DFT results

monoclinic V4CrRh in P2/m was studied in DFT-PBEsol, where its density of electronic states g(E) within roughly 0.4 eV on either side of the Fermi level equals 0.749 states/eV per atom.
A substitutional In impurity at the Au site (site 1 of 2) in orthorhombic La2Au3Ag in Fmmm (1-in-18 replacement) was studied in DFT-HSE06, where its density of electronic states g(E) within roughly 0.4 eV on either side of the Fermi level equals 0.605 states/eV per atom.
Within DFT-PBEsol, a substitutional Cu impurity at the Ag site in monoclinic Ca2Pd2Ag in C2/m (1-in-6 replacement) (remark: doubtful: it relaxed to a cell whose proportions differ from the given one's by over 8%) is found to have a density of electronic states g(E) within roughly 0.4 eV on either side of the Fermi level of 0.357 states/eV per atom.
A substitutional Ga impurity at the Al site in D03-ordered triiron aluminide (1-in-8 replacement) was studied in DFT (LDA), where its density of electronic states g(E) within roughly 0.4 eV on either side of the Fermi level equals 1.134 states/eV per atom, its electron spin polarization in an energy window around EF equals -21.69 %, its total spin magnetic moment of the cell equals 46.52 μB and its maximum local spin moment equals 2.327 μB.